Within r²SCAN, CsLiZnTe2 [I-4m2] is found to have a mean electron mass of 0.22 electron masses.
Within RPA@r2SCAN, Mn₄NbTi₃ [Pmmm, #47] (remark: doubtful: it includes the strain energy of another functional's geometry) is found to have an energy of formation of -0.21 eV per atom.